r2SCAN ΔSCF run on InGaZnO₄ with an amorphous structure, Ga atom (with a share of the trapped electrons; neighbours O at 1.86, 1.89 and 1.91 Å; nearest metal Ga at 2.53 Å; 1.38 Å from the defect) at an O vacancy (charge 0; the missing O was bonded to 2 Ga and 1 Zn; nearest metals Ga at 1.4 Å, Ga at 1.5 Å, Zn at 2.8 Å, In at 2.9 Å and In at 3.4 Å) (remark: not checked against measurements; a learned potential made the glass; includes a lasting rearrangement of the glass) finished: Ga 2p XPS binding energy shift vs. the mean over Ga atoms in the defect-free film = -0.54 eV